Crystal; System; Method; Remark; C_Q(¹⁷O) [MHz]
low-density amorphous structure of InGaZnO4 at 4.75 grams per cubic centimetre; O atom (bonded to 1 Ga and 2 Zn at 1.80 to 2.01 Å), pristine structure from quench run 6; LAK on r²SCAN geometries; "such values missed their lab check; a learned potential made the glass"; 3.78